Calculated properties

The initial uptake of tetrakis(dimethylamido)hafnium after the inhibitor butanal (100 Pa; a layer with a one-molecule gap in each cell wherever it stays) on bare W(110) vs. AlN(0001) with θ(NH2) = 0.75 and θ(NH3) = 0.25 per top Al atom (precursor at 10 Pa) was studied in transition-state theory on rev-vdW-DF2//r²SCAN+rVV10 (no better than guessing on published processes) (remark: this method missed its lab check on sticking probabilities; first steps on ideal surfaces, not a film's selectivity; this approach missed its lab check on selectivity; uptake on AlN is rough; uptake on W(110) may be too high), where its log10 of the uptake rate on W(110) over that on AlN (150 °C) equals 4.2, its log10 of the uptake rate on W(110) over that on AlN (250 °C) equals 2.9 and its log10 of the uptake rate on W(110) over that on AlN (350 °C) equals 2.1.